tetragonal CaF2 (P42/mnm); PET-OMAD-S (machine-learned potential); ΔE vs. fluorite phase 62.41 meV per atom